First-principles data

According to PBEsol, the rearranged defect that replaces one Al with N in cubic PtAl in P2$_1$3 (remark: not checked against measurements) has a formation energy relative to that of interstitial N next to a vacancy of Al of -0.34 eV.